DFT results

An antimony-on-bismuth substitution in Bi2O12S3 (C2/c) (1-in-4 replacement) was studied in PBEsol0 (remark: doubtful: the cell isn't fully relaxed), where its calculated largest gap near EF equals 6.512 eV and its calculated ε(lowest unoccupied) − ε(highest occupied) equals 6.512 eV. A chlorine-on-sulfur substitution (site 1 of 2) in Ag2In2S3Se (C2) (1-in-12 replacement) was studied in AM05, where its calculated largest gap near EF equals 0.322 eV and its calculated ε(lowest unoccupied) − ε(highest occupied) equals 0.000 eV. Within B1WC, Ga8S4SeTe3 (P1) is found to have a calculated largest gap near EF of 1.699 eV and a calculated ε(lowest unoccupied) − ε(highest occupied) of 1.699 eV. monazite lanthanum(III) phosphate was studied in HSE06, where its calculated largest gap near EF equals 7.453 eV and its calculated ε(lowest unoccupied) − ε(highest occupied) equals 7.453 eV. In the lab, LaPO4 (P21/c) shows a band gap of 8.7 eV.